DFT results

* ZB GaAs, pair made of As-site Si and As-site Si, charge -1, spin 1/2, about C2v symmetry, nucleus: As with 4 Ga at 2.45 to 2.46 Å, 4.01 Å from the atom with the most spin, mean of 2 alike: PBEsol on HSE06 geometries (remark: probably depends on the cell's size) ⁷⁵As NQCC -22.9 MHz, spin density integrated over the atom's Voronoi cell 0.013 electrons